When polar orthorhombic (Pca21) HfO2 with La on 12.5% of the cation sites, Si on 6.25% of the cation sites and compensating vacancies on 3.12% of the O sites (stress-free, one quasi-random Hf26La4Si2O62 cell) is calculated with LDA (remark: not checked against measurements), the Hill average of the bulk modulus, KH is 193 GPa and the VRH shear modulus is 66 GPa.
When one Kr atom in amorphous GeSe2 (at one cell's bottleneck, centred 2 Å from the nearest atom of the undisturbed glass, closest contact Kr to Se 3.25 Å) is calculated with rev-vdW-DF2 on r²SCAN+rVV10 geometries (remark: not checked against measurements; a learned potential made the glass; one of the path's saddles is unconfirmed, so the barrier may be too low), the overall permeation barrier along the optimal minimum-energy path (MEP) through the glass, referenced to the isolated gas species is 0.92 eV and the percolation barrier for diffusion through the glass, measured from the deepest site is 1.07 eV.
We ran r2SCAN on a Zn atom (bonded to 4 O; 3.94 Å from the defect) at an O vacancy (charge +2; the missing O was bonded to 1 Ga and 3 Zn; nearest metals Zn at 2.1 Å, Ga at 2.3 Å, Zn at 2.5 Å, Zn at 2.7 Å and Zn at 2.9 Å) in amorphous Ga-Zn oxide (Ga:Zn = 1:2) (remark: such values missed their lab check; a learned potential made the glass; includes a lasting rearrangement of the glass) and found that its nuclear quadrupole coupling constant C_Q of ⁶⁷Zn is 27.1 MHz and its ηQ is 0.10.
We ran ωB97X-D3(BJ) on the transition state of the gas-phase ligand exchange Pt(acac)2 + BCl3 → Pt(acac)Cl + BCl2OC(CH3)(CHC(CH3)(O)) (singlet path, step 2 of 2; acac: acetylacetonate) and found that its imag. freq. (abs. value) is 37 cm⁻¹ and its net Hirshfeld charge on the first reactant moiety is 0.27 e.
When O3* → O2* + O* on Ir(111) precovered with 2.9 PF3/nm² (periodic surface cell of 1.03 square nanometres) is calculated with RPBE//rev-vdW-DF2 (remark: not checked against measurements; a stray imaginary mode, so a lower structure may lie near; an adsorbed state may be short-lived; it may split as it lands), the energy change of the surface reaction, each species adsorbed on its own is -2.01 eV.
When the N-N pair (NO–NO) in quartz-type germanium oxide (charge +1, spin 1/2, about C1 symmetry, nucleus: O with 2 Ge at 1.73 to 1.74 Å, 3.84 Å from the atom with the most spin) is calculated with HSE06, the principal component of A(¹⁷O) with the smallest absolute value is 0.51 MHz, the ¹⁷O principal hyperfine coupling constant (middle by magnitude) is 0.52 MHz, the oxygen-17 hyperfine interaction tensor eigenvalue farthest from zero is -8.08 MHz and the core contribution to the ¹⁷O Fermi contact term is 2.26 MHz.
When an O atom (bonded to 1 In, 1 Ga and 2 Zn at 1.81 to 2.48 Å) in amorphous InGaZnO_x (In/Ga/Zn molar ratio 1/3/2) (undefected host, quenched structure no. 8) is calculated with r²SCAN with semicore states (remark: such values missed their lab check; a learned potential made the glass), the NQCC C_Q for ¹⁷O is -2.52 MHz.
We ran PBEsol ΔSCF on r²SCAN geometries on the Cd-F pair (CdGa–FN) in wurtzite gallium(III) nitride (charge -1, atom: F with 2 Ga at 1.88 to 2.03 Å and 1 Cd at 2.24 Å, part of the defect) (remark: such values missed their lab check, which had only other elements) and found that its ΔEB(F 1s) relative to F_N (q = +2) is -2.38 eV.